Simulation summary

Formula & Symmetry & System & Functional & Remark & Substitution energy [eV] \\
\hline
tin(II) sulfide & P2$_{1}$/m, no. 11 & Se$_\text{S}$, on 1 of 16 sublattice sites & LDA & doubtful: it includes the strain energy of another functional's geometry & 0.36 \\